Within rev-vdW-DF2, the reaction Ru(C2H5)Cp(CO)2* → Ru(C2H5)(CO)2* + (Cp)* on Ru(0001) precovered with 7.5 H per nm² (1.59 nm² cell) (remark: DFT didn't follow the whole path) is found to have a transition-state Ru–C bond length for the bond being broken of 2.23 Å, a magnitude of the imaginary vibrational wavenumber at the saddle point, slab kept rigid of 42 cm⁻¹, a net QTAIM charge on the adsorbate in the transition state of -0.92 e and a ZPE correction to the forward barrier of -0.08 eV.